Al(C₂H₅)₃Br/Al₃Sc(111) with mixed Al/Sc termination; rev-vdW-DF2; shortest Br–Sc bond length between adsorbate and surface: 2.78 angstrom; shortest Br–Al bond length between adsorbate and surface: 2.80 angstrom; shortest C–Sc bond length between adsorbate and surface: 2.75 angstrom; r(Al–Br) within the adsorbate: 2.83 angstrom; r_max(Al–C), adsorbate-internal bonds: 2.02 angstrom; d_C–C of the adsorbed species: 1.54 angstrom